Computed values

## bare Ru(0001) slab, reaction Hf(NMe2)4 → C8H23HfN4* + H* (by C-H scission; Hf(NMe2)4 = tetrakis(dimethylamido)hafnium) at a full inhibitor layer of butyltrihydroxysilane (bound by Si(nBu)(OH)3 → SiC4H11O3* + ½ H2; 5.1 per nm²), in-plane cell area 1.57 nm², pressure of the gas 10 Pa
transition-state theory on r2SCAN+rVV10 results
remark: not checked against measurements; from a constrained structure, not a true saddle; the final products' energy is unknown; with estimated vibrations
log10 of the site-normalised net rate (s⁻¹) at 150 °C, parallel reactions not considered: -73.7
log10 of the site-normalised net rate (s⁻¹) at 250 °C, parallel reactions not considered: -60.9
log10 of the site-normalised net rate (s⁻¹) at 350 °C, parallel reactions not considered: -52.2

## bare W(110) slab, reaction [C4H9S]* + Si(OH)(OtBu)3 → OH* + [C4H9S]Si(OtBu)3 (Si(OH)(OtBu)3 = tris(tert-butoxy)(hydroxy)silane) at a full inhibitor layer of butanethiol (bound by BuSH → C4H9S* + ½ H2; 6.1 per nm²), surface cell area 1.48 nm²
r2SCAN+rVV10 results
remark: not checked against measurements; a surface atom is drawn up, over an unknown barrier; an inhibitor lifts off the surface, over an unknown barrier; from a constrained structure, not a true saddle
transition-state level, with the zero of energy at the separated reactants: 11.56 eV
activation energy Ea referenced to the adsorbed state: 12.20 eV

## methylated amorphous SiO2 (a model of SiOCH), with 2.8 Si-CH3 and 1.4 OH per nm², reaction O-H* + Ir(MeCp)(chd) → O-Ir(chd)* + MeCpH (Ir(MeCp)(chd) = (1,3-cyclohexadiene)(methylcyclopentadienyl)iridium) at a full inhibitor layer of (dimethylamino)trimethylsilane (bound by SiMe3(NMe2) + H* → SiC3H9* + C2H7N; 0.7 per nm²), 1.45 nm² cell
rev-vdW-DF2//r2SCAN+rVV10 results
remark: not checked against measurements; one patch of a glass that a learned potential made; the slab may have a lower form
transition-state level, with the zero of energy at the separated reactants: 1.23 eV
activation energy Ea referenced to the adsorbed state: 1.85 eV
ΔETS, inhibited minus uninhibited surface, each at its best site: 0.45 eV
ΔEr for forming the adsorbed products from the non-interacting reactants: 0.54 eV
reaction energy including product desorption, relative to the separated reactants: 1.68 eV

## bare Cu(110) slab, MoCl5 adsorbed on a full inhibitor layer of (dimethylamino)trimethylsilane (bound by SiMe3(NMe2) → SiC5H14N* + ½ H2; 1.9 per nm²), surface cell area 1.08 nm²
r2SCAN+rVV10 results
remark: not checked against measurements; the inhibitors move aside, over an unknown barrier
adsorption energy for molecular (undissociated) adsorption, negative if favorable: -3.89 eV

## clean TiN(100), reaction [C6H5N]H* + Mn(iPr-amd)2 → [C6H5N]Mn(iPr-amd)* + HiPr-amd (Mn(iPr-amd)2 = bis(N,N'-diisopropylacetamidinato)manganese) at a full inhibitor layer of aniline (bound by aniline → C6H6N* + ½ H2; 4.5 per nm²), less one molecule per cell,, surface cell area 1.78 nm²
rev-vdW-DF2//r2SCAN+rVV10 results
remark: not checked against measurements; a higher saddle may lie on the way; an unconfirmed saddle
transition-state level, with the zero of energy at the separated reactants: 2.34 eV
activation energy Ea referenced to the adsorbed state: 3.12 eV

## a-HfO2 with 6.7 F/nm², tricarbonyl(trimethylenemethane)ruthenium adsorbed on a full inhibitor layer of butanethiol (bound by BuSH + F* → C4H9S* + HF; 4.2 per nm²), in-plane cell area 1.19 nm², pressure of the gas 10 Pa
transition-state theory on r2SCAN+rVV10 results
remark: not checked against measurements; one patch of a glass that a learned potential made; the slab has a lower form; with estimated vibrations
lg θeq for molecular adsorption at 250 °C, with no reactions considered: -7.8